crystal; space group; case; theory; remark; energy relative to the P-3m1 order with 12% unlike pairs [meV/atom]
trigonal TiNbC; P3m1; P3m1 order with 50% unlike pairs; vdW-DF-cx; doubtful: it includes the strain energy of another functional's geometry; 1.023
trigonal In₂PAs; P3̄m1; P-3m1 order with 25% unlike pairs; GFN1-xTB (tight binding); doubtful: it relaxed to a cell whose proportions differ from the given one's by over 8%; 5.273